am-InGaZnO4, O atom (bonded to 2 Ga and 1 Zn; 2.72 Å from the defect) at an O vacancy holding one H (charge -1; as H on metal; the missing O was bonded to 2 Ga and 1 Zn; nearest metals Ga at 1.9 Å, Zn at 2.5 Å, Ga at 2.9 Å, Ga at 3.1 Å and In at 3.6 Å) by LAK on r²SCAN geometries (remark: such values missed their lab check; a learned potential made the glass; metals trap two of the electrons, and in HSE06 such forms are almost never as stable as charge +1; includes a lasting rearrangement of the glass) => ¹⁷O C_Q 5.68 MHz